alpha-quartz silica, $\mathrm{B_{Si}}$–$\mathrm{S_{O}}$, charge state -1, C1 symmetry
functional: PBEsol at r2SCAN's lattice
average distance between the defect B atom and 3 neighboring O atoms: 1.445 Å